DFT results

| Formula | Space group | Functional | Computed smallest direct gap [eV] |
|---|---|---|---|
| Mg₂Na₂AsSb | P4mm, no. 99 | r2SCAN meta-GGA | 1.288 |